First-principles data

Formula, Space group, Functional, Result
monoclinic Ti₁₀O₁₃ (403̄), "C2/m, #12", r2SCAN, E_surf 1.2 J/m^2
trigonal CdAs₂, "P3̄m1, #164", r2SCAN+rVV10, modulus of rigidity (G) 23 GPa; Young's modulus 60 GPa